Simulation summary

We ran PBEsol on sulfur at the Σ19 (116)[1-10] symmetric tilt boundary of body-centered cubic Mo (one solute atom per 0.61 nm²) (remark: only its sign in r2SCAN was checked against measurements) and found that its Rice-Wang change in the work of separation per solute atom (negative if embrittling) (solute at its most stable site on either fracture surface) is -1.50 eV.
We ran PBEsol on the Cu vacancy on fcc Cu(110) (ideal cut) (remark: the same calculation in r2SCAN missed its lab check on pure metals' adatoms) and found that its migration barrier (along [-110]) is 0.64 eV, its activation energy of diffusion, formation plus migration (along [-110]) is 0.99 eV, its migration barrier (across [-110]) is 0.95 eV and its activation energy of diffusion, formation plus migration (across [-110]) is 1.30 eV.
We ran r2SCAN-D4//ωB97X-D3(BJ) on gaseous Ni(CO)3(SMe2) (name: tricarbonyl(dimethyl sulfide)nickel) (remark: not checked against measurements; the double hybrid and the other functionals disagree) and found that its vertical ionization energy is 7.80 eV, its adiabatic ionization energy is 7.68 eV and its adiabatic electron affinity (the anion is in loosely held pieces) is 0.73 eV.
When the reaction WCl5 → WCl5* (between the inhibitors) at a full inhibitor layer of butanethiol (bound by BuSH → C4H9* + S* + ½ H2; 2.7 per nm²) on clean W(110) (1.48 nm² cell) is calculated with rev-vdW-DF2//r2SCAN+rVV10 (remark: not checked against measurements; the inhibitors move aside, over an unknown barrier; the top may be a constrained point on the way into the layer), the transition-state energy (relative to the separated reactants) is -0.98 eV.
When Zr4Al3 (space group No. 191) (0.2 at.% excess Zr) is calculated with r2SCAN + dilute-defect thermodynamics (remark: this method missed its lab check on diffusion in compounds), the effective activation energy at 300 °C of diffusion by the Zr vacancy, formation plus migration (along c) is 3.32 eV.
We ran r2SCAN with semicore states on an O atom (bonded to 1 In, 1 Ga and 1 Zn at 1.85 to 2.17 Å) in amorphous InGaZnO4 with a low mass density of 5.53 g cm⁻³ (defect-free, quenched sample 1) (remark: such values missed their lab check; a learned potential made the glass) and found that its quadrupole coupling C_Q of ¹⁷O is 3.81 MHz.
We ran r2SCAN+rVV10 on α-SiO2(0001) (quartz, bare siloxane termination + 7.0 adsorbed HBr per nm²) (1.44 nm² cell) (remark: a rebuilt layer, which a real surface needn't reach) and found that its mean Bader charge (added H bonded to 1 O) is 0.62 e and its mean H-O bond length (added H bonded to 1 O) is 0.984 Å.
When the O atom (of those within 4 Å) whose 1s level changes most at an O vacancy (charge 0) in amorphous phase of In-Ga-Zn-O with 2:1:2 cation stoichiometry is calculated with r2SCAN with a full core hole (remark: such values missed their lab check; a learned potential made the glass; some sites may ionize in a larger cell), the onset of the O K-edge absorption (where the cross-section reaches 0.25 Mb, with 1 eV broadening, calibrated to ZnO's measured peak, mean over 16 sites) is 531.86 eV, the onset of the O K-edge absorption (where the cross-section reaches 0.25 Mb, with 1 eV broadening, calibrated to ZnO's measured peak, lowest of 16 sites) is 531.05 eV, the onset of the O K-edge absorption (where the cross-section reaches 0.25 Mb, with 1 eV broadening, calibrated to ZnO's measured peak, highest of 16 sites) is 532.45 eV, the scatter (1σ) of the onset of the O K-edge absorption (over 16 sites) is 0.52 eV, the onset of the O K-edge absorption (where the cross-section reaches 0.25 Mb, with 1 eV broadening, calibrated to ZnO's measured peak, mean over the 4 sites where it's bonded to 2 Ga and 1 Zn) is 532.42 eV and the onset of the O K-edge absorption (where the cross-section reaches 0.25 Mb, with 1 eV broadening, calibrated to ZnO's measured peak, mean over the 4 sites where it's bonded to 2 In and 2 Zn) is 531.58 eV.
We ran PBEsol + a Boltzmann size-effect model on NbRh (space group No. 51) ((001) top surface, current in that plane and perpendicular to [010], single crystal with fully diffuse surfaces) (remark: not checked against measurements; its bulk resistivity comes from a calculation that missed its lab check; the lattice has imaginary phonons at 295 K in one or more functionals) and found that its thin-film resistivity at 295 K (5 nm thick) is 62.9 μΩ cm, its thin-film resistivity at 295 K (10 nm thick) is 55.8 μΩ cm and its thin-film resistivity at 295 K (20 nm thick) is 52.3 μΩ cm.
We ran LAK on r2SCAN geometries on a Zn atom (bonded to 4 O at 1.91 to 2.06 Å) (the lower in coupling of 2 such) in amorphous In-Zn-O with In:Zn = 1:3 (defect-free, quenched sample 4) (remark: such values missed their lab check; a learned potential made the glass) and found that its quadrupole coupling C_Q of ⁶⁷Zn is -16.7 MHz.
When the gas-phase oxidative addition Ir(acac)(cod) + NH3 → IrH(acac)(NH2)(cod) (acac: acetylacetonate, cod: 1,5-cyclooctadiene) is calculated with PBE0-D3(BJ)//ωB97X-D3(BJ) (remark: the same calculation in ωB97M-V missed its lab check on activation energies), the activation enthalpy at 298 K (from separated reactants, singlet path) is 132.4 kJ/mol.
When gaseous Zn2Cl4 in the saturated vapor over solid ZnCl2 (framework structure, space group I-42d, 2 formula units per primitive cell) is calculated with r2SCAN-D4//rev-vdW-DF2 (remark: the same calculation in rev-vdW-DF2 missed its lab check on differences between like compounds; melting and decomposition are ignored), the mole fraction (at the temperature where the vapor pressure is 1 Torr) is 0.018.